Crystal, Space group, Case, Theory, Remark, Result
"P21/c ZrO2 with 12.5% of the cations replaced by Y, charge-balanced by O vacancies at 3.12% site concentration", -, "zero pressure, one Zr28Y4O62 SQS", LDA, not checked against measurements; a more distorted form of the stress-free polar phase is lower, energy relative to the polar Pca21 phase -31.2 meV per formula unit
perovskite SrTiO3 with 1 Mg for Ti and 1 O vacancy in 8 formula units, -, "lowest arrangement found, stress-free, space group P1, pseudocubic axes a ≤ b ≤ c", r2SCAN+rVV10, not checked against measurements; its symmetry isn't settled, lattice constant a 3.893 Å; lattice constant b 3.902 Å; lattice constant c 3.906 Å; volume per formula unit 59.34 Å³; mean bond angle at the anions that join octahedra 173.3 degrees
second transition state in the aqueous cleavage of the Si-O bond of Si(OH)2F-OSiH3 (a cluster model of SiO2) by acid hydrolysis with H3O⁺, -, "6 further explicit waters, etchant at 1 mol/L, associative path; at this point: H transfer", B3LYP-D4/C-PCM, -, Si-O distance (bond to the leaving group) 1.751 Å; magnitude of the imaginary frequency 492 cm-1
wurtzite GaN, P63mc, C on N's site, DD-RSH-CAM, this method missed its lab check on levels, zero phonon line (electron capture at charge 0) 2.43 eV; relaxation energy (electron capture at charge 0) 0.63 eV; mean phonon energy (electron capture at charge 0) 63 meV; lower bound on the Huang Rhys factor (electron capture at charge 0) 10.1; classical barrier to nonradiative capture (electron capture at charge 0) 1.28 eV; emission peak if radiative (electron capture at charge 0) 1.80 eV
an O vacancy with added H near the interface of amorphous SiO2 on amorphous InGaZnO4 (model 2), -, 3.4 Å into the amorphous InGaZnO4 from interface 2, r2SCAN, one site in one model; includes a wider rearrangement of the stack; a lower structure may be missing; the passivant doesn't stay bonded at the defect; its depth differs with its charge; not checked against measurements, passivation reaction energy (negative if exothermic) exchanging atoms with H2 molecules (Fermi level at mid-gap of amorphous InGaZnO4) -1.59 eV
clean Mo(110) surface, -, "C atom (in C5H13O2Si; bonded to 2 H and 2 C) of reacted Si(nPr)(OMe)3 (split into C5H13O2Si (on Mo) and CH3O (on Mo)), adsorbed at a surface density of 0.65 × 10¹⁴ per cm²", PBEsol ΔSCF on r2SCAN+rVV10 geometries, "its lab check passed, but had no case like this; other products may be lower", "core-level C 1s binding energy (from the Fermi level, calibrated to one measured line) 285.03 eV"
rutile germanium oxide, -, "V(O)-N(O) complex, global-minimum configuration found for each charge state", r2SCAN, not checked against measurements, transition level above valence band (+2/+1) 0.47 eV; pressure coefficient of the transition level's height above the valence band (+2/+1) -6 meV/GPa; pressure coefficient of the transition level's depth below the conduction band (+2/+1) 58 meV/GPa
gaseous ZnEtPh⁺, -, "doublet, cation of: ethyl(phenyl)zinc", ωB97X-D3(BJ), -, Hirshfeld charge on the Zn atom 0.61 e; Hirshfeld charge on the ethyl ligand 0.32 e; Hirshfeld charge on the phenyl ligand 0.07 e; Hirshfeld spin population on the Zn atom 0.09; Hirshfeld spin population on the ethyl ligand 0.68; Hirshfeld spin population on the phenyl ligand 0.24
dissociative electron capture by gaseous SiF3(OCH2CF3) to form the SiF3⁻ anion and neutral OCH2CF3, -, -, ωB97M-V//ωB97X-D3(BJ), not checked against measurements, thermochemical threshold energy at 0 K 2.85 eV
a-SiO2 slab with 4.1 surface OH per nm², -, "reaction C11H19O2* + H* → Hthd at a full inhibitor layer of 2,2,6,6-tetramethyl-3,5-heptanedione (enol) (bound by Hthd + OH* → C11H19O2* + H2O; 1.4 per nm²), 1.45 nm² of surface per supercell", transition-state theory on rev-vdW-DF2//r2SCAN+rVV10, r2SCAN+rVV10 missed its lab check on layers' densities and losses; one patch of a glass that a learned potential made; the reference surface relaxed to a lower form; the slab has a lower form, Arrhenius activation energy of the forward reaction (250 °C) 2.18 eV; log10 of the rate constant of the forward reaction in s⁻¹ (250 °C) -7.8; log10 of the reverse rate constant in s⁻¹ (250 °C) 10.4; Arrhenius activation energy of desorption of the gaseous product (250 °C) 0.93 eV; log10 of the rate constant of desorption of the gaseous product in s⁻¹ (250 °C) 8.5
Ruddlesden-Popper-type Sr3Ti2O7 with barium substituting for 4 of the strontium atoms in 2 formula units, -, "lowest arrangement found, stress-free, space group Fmm2, the ideal Ruddlesden-Popper cell's axes a ≤ b", r2SCAN+rVV10, "not checked against measurements; functionals disagree on whether it's polar; the cell is polar, so this may be a frozen ferroelectric's response; includes local shifts around the defects", ionic polarization from formal charges 8.8 μC/cm²
α-germanium(II) telluride, R3m, "Mo(Ge), μi = μi(pure element) for every species", HSE06, a hybrid suits this metal reservoir poorly; not checked against measurements, formation energy with Fermi level in mid gap 0.86 eV; most stable charge with Fermi level in mid gap 1 e; formation energy with Fermi level at valence band top (charge +1) 0.50 eV; formation energy with Fermi level at valence band top (charge 0) 1.03 eV
O-vacancy defect in an a-In-Ga-O film composition of In:Ga = 3:1 (atomic), -, independent structural model 4 with 180 atoms, DD-PBE0, a learned potential made the glass; not checked against measurements; the highest saddle's energy is only estimated; corrected for the glass's own relaxation; a lower path may be missing, long-range migration barrier from the deepest site (charge +2) 1.09 eV
gaseous TaO2(OH), -, name: hydroxodioxotantalum, binary-encounter-Bethe (BEB) theory on Hartree-Fock orbitals with an ωB97M-V threshold, not checked against measurements; Hartree-Fock's electronic state may differ from DFT's, peak total electron-impact ionization cross section 8.66 Å²; electron energy at the peak of the ionization cross section 92 eV
gas-phase dissociation Me2C=CH2 → CH3C(CH)CH3 + H, -, parent molecule: isobutene, PBE0-D3(BJ)//ωB97X-D3(BJ), not checked against measurements, bond dissociation energy at 0 K 4.63 eV
sinoite (disilicon dinitride oxide), -, Mg(i), r2SCAN, the guest may have taken a host atom's site; this charge state isn't settled, Bader charge of the Mg atom (defect charge -3) 1.72 e; Bader charge of the Mg atom (defect charge -4) 1.71 e
iodine–platinum neutral-atom pair in isolation, -, energetically lowest electronic state obtained, scalar-relativistic r2SCAN, -, energy of the next electron configuration found above the lowest (0.4 Å apart) 0.59 eV; energy of the next electron configuration found above the lowest (0.5 Å apart) 0.62 eV; energy of the next electron configuration found above the lowest (0.6 Å apart) 0.29 eV; energy of the next electron configuration found above the lowest (0.7 Å apart) 0.35 eV; energy of the next electron configuration found above the lowest (0.8 Å apart) 0.18 eV; energy of the next electron configuration found above the lowest (0.9 Å apart) 0.70 eV
a-InGaZnO4 cooled at a rate of 270 × 10¹² K/s, -, "In atom (bonded to 6 O at 2.12 to 2.32 Å), non-defective cell, melt-quench realization 7", HSE06 on r2SCAN geometries, "such values missed their lab check, which had only other elements; a learned potential made the glass", quadrupole coupling C_Q of ¹¹⁵In 224 MHz
bare Ru(0001), -, "reaction CCTBA → Co2(CO)6* + C6H10* (CCTBA = dicobalt hexacarbonyl tert-butylacetylene), 1.01 nm² cell", RPBE//r2SCAN+rVV10, r2SCAN+rVV10 missed its lab check on barriers; a higher saddle may lie on the way; crowded by its periodic images; the saddle covers only part of the step; the saddle may be that of another motion, transition-state energy (relative to the separated reactants) -1.62 eV
gaseous WF4(NH2), -, name: amidotetrafluorotungsten, ωB97X-D3(BJ), -, shortest W-F distance (center to ligand) 1.842 Å; longest W-F distance (center to ligand) 1.900 Å; W-N distance 1.884 Å; smallest F-W-F angle 90 degrees; largest F-W-F angle 179 degrees; smallest F-W-N angle 90 degrees
gaseous SnCl(NMe2)2⁺, -, "singlet, cation of: chlorobis(dimethylamido)tin", B2GP-PLYP-D3(BJ)//ωB97X-D3(BJ), a ground state's spin is unsure, electronic energy of the triplet relative to the singlet 0.13 eV
Si(111) surface capped with one H per outermost atom and then modified by adding HF at an areal density of 3.5 nm⁻², -, "recoil ejection of SiF3 from the surface, T = 0 K, supercell area 1.15 nm², outward normal recoil of the whole SiF3 species, with its Si atom 0.93 Å deeper than the topmost atom and 1 Si–Si bond to the surface", r2SCAN molecular dynamics, not checked against measurements, outward kinetic energy left to the SiF3 once it has escaped (estimated after a recoil of 4.498 eV) 0.01 eV; outward kinetic energy left to the SiF3 once it has escaped (estimated after a recoil of 4.745 eV) 0.27 eV
"freestanding (100)-oriented ZrO2 thin film 8 cation layers thick, cut from the ferroelectric orthorhombic Pca2_1 phase", -, "polar axis: c, surface substitution: one O by 2 F, substitutions per face: 2, cell area: 26 Å²", r2SCAN+rVV10, not checked against measurements; the k-mesh can miss a band edge, "electron affinity (from the bulk band edge, mean of both faces) 5.00 eV"
amorphous Ga-Zn oxide (Ga:Zn = 1:1), -, "O atom (bonded to 3 Ga at 1.89 to 2.03 Å), defect-free, quenched sample 1", r2SCAN with semicore states, such values missed their lab check; a learned potential made the glass, quadrupole coupling C_Q of ¹⁷O 6.12 MHz